{"formula": "Sc4AsO4", "sg": "I4/m", "xc": "MS1", "density of states within about 0.2 eV of the Fermi energy [states/eV per atom]": 0.253}
{"formula": "In2ScGaN4", "sg": "I-4m2", "xc": "vdW-DF3-opt1", "density of states within about 0.2 eV of the Fermi energy [states/eV per atom]": 0.051}
{"formula": "Nb3B4", "sg": "Immm", "case": "+2% biaxial strain in the (100) plane, other dimensions held", "xc": "MS0", "density of states within about 0.2 eV of the Fermi energy [states/eV per atom]": 0.308}
{"formula": "NiSe2", "sg": "P6_3/mmc", "xc": "OFR2", "density of states within about 0.2 eV of the Fermi energy [states/eV per atom]": 0.583}